First-principles data

compound & symmetry & case & functional & remark & result \\
\hline
In3PAs2 & No. 119 & - & PET-MAD-S 1.6+D3(BJ) (machine-learned potential) & - & bulk modulus 60 GPa \\
Ta4SrO11 & No. 182 & Ir substituting for Ta (IrTa) (site 2 of 2), 1 of 8 replaced & vdW-DF-C09 & - & net spin moment of the cell 2 μB; largest spin moment on one atom 1.013 μB \\
Ga4P2AsSb & P-4m2 & neutral As-on-Ga antisite (next to 2 P and 2 Sb), 32-atom cell, from the pure elements & r2SCAN+D3(BJ)-ATM+SOC & doubtful: it includes the strain energy of another functional's geometry & formation energy 2.1 eV \\
titanite-type CaGe2O5 & No. 15 & Au substituting for Ge (AuGe) (4-fold site), 1 of 8 replaced & PBEsol+D3(BJ) & - & net spin moment of the cell 0.999 μB; largest spin moment on one atom 0.274 μB \\
NaScIn2Cl6 & R3 & Hg substituting for In (site 2 of 2), 1 in 8 & MACE-MPA-0 (machine-learned potential) & - & substitution energy 0.9 eV \\
LuS2 & No. 12 & - & SCAN+rVV10 & - & calculated band gap 2.3 eV \\
Sn5Ge5Si2 & No. 156 & P substituting for Ge (PGe) (site 1 of 5), 1 of 15 replaced & HSE06 hybrid DFT & - & calculated gap between filled and empty levels 0.000 eV \\
CoSrO6At & No. 149 & - & r2SCAN+rVV10 & - & calculated widest gap near the Fermi level 0.919 eV; calculated gap between filled and empty levels 0.919 eV \\
ZnIr5Ta4 & No. 123 & - & optPBE-vdW & - & density of states within about 0.2 eV of the Fermi level 0.733 states/eV per atom \\
Pd2AsTe & No. 187 & (11-20) facet, 4.0 Å thick film & WC & doubtful: it includes the strain energy of another functional's geometry & surface energy 0.6 J/m² \\
Ag3PdLa4 & No. 123 & (110) facet, 10.6 Å thick film & AM05 & doubtful & density of states within about 0.2 eV of the Fermi level 1.067 states/eV per atom \\
Sn5Cu2AgAu4 & No. 156 & Pt substituting for Au (PtAu) (site 2 of 4), 1 of 12 replaced & r2SCAN meta-GGA & - & substitution energy -0.9 eV \\
Hg2ZnS3 & Cmc21 & - & DFT (PBEsol) & - & elastic Debye temperature 206.6 K \\
PdSr2 & No. 139 & - & r2SCAN meta-GGA & - & lattice constant a 3.794 Å; lattice constant c 14.44 Å \\
AlNiRh2 & No. 225 & Pt substituting for Ni (PtNi), 1 of 8 replaced & r2SCAN meta-GGA & - & density of states within about 0.4 eV of the Fermi level 0.596 states/eV per atom; spin polarisation near the Fermi level -50.12 %; net spin moment of the cell 15.81 μB; largest spin moment on one atom 1.168 μB \\
GaAlAg2SSe3 & No. 1 & - & HSE06 hybrid DFT & - & volume 24 Å³ per atom \\